First-principles data

At the r²SCAN+rVV10 level, the reaction Si-H* + Hf(MeCp)2Me(OMe) → Si-Hf(MeCp)2(OMe)* + CH4 (ligand exchange on a hydrogen-ended surface) on H-covered Si(100)-(2×1) at 1 ML (one H per dimer atom) (1.18 nm² cell) (remark: not checked against measurements) shows an adsorption energy before reaction (negative if bound) of -0.63 eV, a reaction energy with both reactants and products at infinite separation of -1.05 eV, a reaction energy for the lowest-energy site found, between separated reactants and separated products of -1.25 eV and an E_rxn with the gaseous product still adsorbed, relative to the separated reactants of -0.59 eV.
At the rev-vdW-DF2//r²SCAN+rVV10 level, the reaction In-O-H* + HfCl4 → In-O-HfCl3* + HCl (next cycle's ligand exchange; following O-H* + InMe3 → O-InMe2* + CH4 and then O-InMe2* + H2O → O-InMe(OH)* + CH4 and then O-InMe(OH)* + H2O → O-In(OH)2* + CH4; the grafted In is bonded to one O and one OH of the surface) on hydroxylated α-cristobalite SiO2(101) with 4.9 single silanols per nm² (1.63 nm² cell) (remark: not checked against measurements) shows an adsorption energy before reaction (negative if bound) of -1.75 eV, a reaction energy with both reactants and products at infinite separation of -0.36 eV, a reaction energy for the lowest-energy site found, between separated reactants and separated products of -0.46 eV, an E_rxn with the gaseous product still adsorbed, relative to the separated reactants of -0.61 eV and a desorption energy of the gas-phase product of 0.25 eV.
At the HSE06-D3(BJ)//r²SCAN+rVV10 level, the etch step SOCl2(g) → Cl (on 1 Ti) + SOCl (on 1 O and 1 Ti) (SOCl2 breaking its S-Cl bond) on clean (101) surface of TiO2 (anatase, I4_1/amd) (1.16 nm² cell) (remark: not checked against measurements) shows a reactant adsorption energy (negative if bound) of -0.92 eV and a reaction energy from separated reactants to product of -1.44 eV.
At the r²SCAN+rVV10 level, the reaction Si2H6(g) → Si2H5* + H* (dissociative adsorption) at the two atoms of one dimer (bare Ge and bare Ge) on clean Ge(001)-(2×1) under −1.5% biaxial strain (2.48 nm² cell) (remark: not checked against measurements) shows an adsorption energy before reaction (negative if bound) of -0.53 eV and a reaction energy relative to the separated reactants of -1.78 eV.
At the ωB97M-V//r²SCAN+rVV10 level, the reaction MoO2Cl2 → MoO2Cl* + Cl* (dissociative adsorption) on bare β-Ga2O3(010) surface (1.37 nm² cell) (remark: not checked against measurements) shows an adsorption energy before reaction (negative if bound) of -3.24 eV, a reaction energy relative to the separated reactants of -3.43 eV and a product energy referenced to the separated reactants, at the energetically preferred site found of -4.62 eV.
According to ωB97M-V//r²SCAN+rVV10, the reaction SiCl2(g) + Cl* → SiCl3* (insertion in a surface bond) at a surface Ge atom next to Ge on Si(001)-(2×1)-Cl surface (2.36 nm² cell) (remark: not checked against measurements) has an adsorption energy before reaction (negative if bound) of -0.34 eV and a reaction energy relative to the separated reactants of -1.92 eV.
According to r²SCAN+rVV10, the reaction NH2(g) + H* → NH3(g) (abstraction by a radical) at a surface Al atom on H-covered (0001) surface of AlN (H on three top atoms in four, 1.00 nm² cell) (remark: not checked against measurements) has an adsorption energy before reaction (negative if bound) of -2.53 eV, a reaction energy with both reactants and products at infinite separation of -1.09 eV, an E_rxn with the gaseous product still adsorbed, relative to the separated reactants of -3.76 eV and a desorption energy of the gas-phase product of 2.67 eV.
According to HSE06-D3(BJ)//r²SCAN+rVV10 with a ωB97M-V cluster correction, the etch step (*N)SiF3 + HCl(g) → *NH + SiClF3(g) (HCl breaking the last Si-N back bond; once the site has reacted with 2 HF) on β-Si3N4(0001) with 6.0 × 10¹⁴ OH/cm² and 6.0 × 10¹⁴ NH/cm² (1.50 nm² cell) (remark: not checked against measurements; the reference surface relaxed to a lower form; the surface is metastable, as it has a lower form) has a reactant adsorption energy (negative if bound) of -0.43 eV, an E_rxn (non-interacting products minus non-interacting reactants) of -0.16 eV, an energy of reaction from infinitely separated reactants to surface-bound products prior to desorption of -0.47 eV and a desorption energy E_des of the volatile product of 0.31 eV.
According to r²SCAN+rVV10, the reaction C2H4(g) → C2H4* (addition to dangling bonds; one C atom bonds to each site) at an atom of a step's edge and a top atom bonded to it (bare Si and bare C) on 4H-polytype SiC, (000-1) surface with bilayer steps, remaining dangling bonds terminated by H (2.62 nm² cell) (remark: not checked against measurements) has an adsorption energy before reaction (negative if bound) of -0.36 eV and a reaction energy relative to the separated reactants of -2.43 eV.
At the RPBE//r²SCAN+rVV10 level, the reaction O-H* + Si2Cl6 → O-Si(SiCl3)Cl2* + HCl (first ligand exchange; SiCl3 = trichlorosilyl) on a-InGaZnO4 with 6.9 OH/nm² (1.16 nm² cell) (remark: not checked against measurements; a more strongly bound state lies off this path; one patch of a glass that a learned potential made) shows an adsorption energy before reaction (negative if bound) of 0.74 eV.
According to rev-vdW-DF2//r²SCAN+rVV10, the ligand transfer Cl* + Hhfac → hfac* + HCl, which hands hfac to a top Mg atom (originally bonded to 5 Cl) on MgCl2 (10-14) (1.56 nm² cell) (remark: not checked against measurements) has an adsorption energy before reaction (negative if bound) of -0.68 eV, an energy of the separated products relative to the separated reactants of 0.08 eV, an energy change from the separated reactants to the products as adsorbed, desorption not included of -0.10 eV and a desorption energy of the volatile product of 0.18 eV.
At the r²SCAN+rVV10 level, the reaction Mg(C5H5)2(g) → MgC5H5* + C5H5* (dissociative adsorption; MgC5H5 goes to the Ga atom and C5H5 to the P atom) at two top atoms that surface each other across a trough (bare Ga and bare P) on clean GaP(110) surface (1.25 nm² cell) (remark: not checked against measurements) shows an adsorption energy before reaction (negative if bound) of -1.07 eV and a reaction energy relative to the separated reactants of -0.24 eV.
At the rev-vdW-DF2//r²SCAN+rVV10 level, the reaction SiMe3(NMe2) → SiMe3* + NMe2* (dissociative adsorption) on bare hexagonal La2O3(0001) (1.20 nm² cell) (remark: not checked against measurements) shows an adsorption energy before reaction (negative if bound) of -0.78 eV, a reaction energy relative to the separated reactants of -0.86 eV and a product energy referenced to the separated reactants, at the energetically preferred site found of -0.88 eV.
At the rev-vdW-DF2//r²SCAN+rVV10 level, the ligand transfer Cl* + BBr3 → Br* + BClBr2, which hands Br to a top Hf atom (originally bonded to 4 O and 3 Cl) on chlorinated m-HfO2(-111) with 9.2 Cl/nm² (1.31 nm² cell) (remark: not checked against measurements; includes the strain of a crowded layer) shows an adsorption energy before reaction (negative if bound) of -0.33 eV.
According to rev-vdW-DF2//r²SCAN+rVV10, the ligand transfer F* + SiHCl(CH3)2 → H* + SiFCl(CH3)2, which hands H to a top Al atom (originally bonded to 2 O and 2 F) on a-Al2O3 surface, F surface density 7.2 nm⁻² (1.11 nm² cell) (remark: not checked against measurements; one patch of a glass that a learned potential made; the surface is metastable, as it has a lower form) has an adsorption energy before reaction (negative if bound) of -0.78 eV, an energy of the separated products relative to the separated reactants of 0.31 eV, an energy change from the separated reactants to the products as adsorbed, desorption not included of -0.18 eV and a desorption energy of the volatile product of 0.49 eV.
According to rev-vdW-DF2//r²SCAN+rVV10, the reaction H2 → H* + H* (dissociative adsorption) on bare Ir(111) (1.02 nm² cell) (remark: not checked against measurements) has an adsorption energy before reaction (negative if bound) of -0.04 eV, a reaction energy relative to the separated reactants of -0.72 eV and a product energy referenced to the separated reactants, at the energetically preferred site found of -0.85 eV.
According to rev-vdW-DF2//r²SCAN+rVV10, the reaction HfCl4 → HfCl3* + Cl* (dissociative adsorption) on bare GaAs(110) (1.35 nm² cell) (remark: not checked against measurements) has an adsorption energy before reaction (negative if bound) of -0.88 eV and a reaction energy relative to the separated reactants of -0.53 eV.
According to RPBE//r²SCAN+rVV10, the reaction N-H* + MoO2Cl2 → N-MoO2Cl* + HCl (first ligand exchange) on TiN(111), with a full layer of NH in the places of the next N (0.93 nm² cell) (remark: not checked against measurements; the path was followed in a higher electronic state) has an adsorption energy before reaction (negative if bound) of -0.26 eV.